DFT results

We ran DFT-PBEsol on the band of the O-H stretch of weakly hydrogen-bonded OH bonded to Si (the lower in wavenumber of 2 such; one mode per cell) at the reacting site before the step O-H* + Hf(MeCp)2Me(OMe) → O-Hf(MeCp)2Me* + MeOH on (101) surface of α-cristobalite SiO₂ with 4.9 Q³ silanols/nm² (1.6 nm² cell) (remark: not checked against measurements) and found that its I_IR per cell (E ⊥ surface) is 13 km/mol.